[r2SCAN+rVV10] PtGe64 (platinum germanide) (space group R-3m, #166): bulk elastic modulus = 73 GPa